r²SCAN run on Ba4V2O8Te (Cc) finished: density = 4.71 g/cm³, cohesive energy = 5.79 eV/atom
rVV10 run on ScTe2 (P-3m1) finished: volume = 31.2 Å³ per atom
r²SCAN run on covellite CuS, (21-30)-oriented surface finished: work function = 5.35 eV
r²SCAN run on cubic AcAlO3 (Pm-3m), (310)-oriented surface finished: surface energy = 1.76 J/m²